First-principles data

reconstructed clean m-HfO₂(001) surface, subsequently with S substituted for O at 8.5 nm⁻², recoil ejection of Hf from the surface, kick along the outward normal to the Hf atom, which has 2 Hf-O and 4 Hf-S bonds to the surface and lies 1.38 Å below the highest atom, 1.06 nm² cell at 0 K, one trajectory after a recoil of 14.1 eV, the departing fragment being the kicked atoms with any ligands that hung on them, less any that have broken away; r²SCAN molecular dynamics (remark: may be off, as the trajectory didn't conserve energy well); Δz(t = 14.71 fs) of the outgoing fragment 0.56 angstrom; Δz(t = 27.79 fs) of the outgoing fragment 1.00 angstrom; Δz(t = 45.26 fs) of the outgoing fragment 1.54 angstrom; Δz(t = 63.25 fs) of the outgoing fragment 2.05 angstrom; Δz(t = 81.25 fs) of the outgoing fragment 2.53 angstrom; Δz(t = 102.25 fs) of the outgoing fragment 3.03 angstrom